## antiperovskite Sr3SnO [Pm-3m], Lu substituting for Sr, 8.33% Lu
hybrid DFT (HSE06) results
computed gap between filled and empty levels: 0.000 eV

## MgZnHfO4 [Imma], P substituting for O (next to 2 Hf, 1 Mg and 1 Zn), 1 in 16
DD-RSH-CAM results
computed gap between filled and empty levels: 2.552 eV
net spin moment of the cell: 1 μB
largest spin moment on one atom: 0.358 μB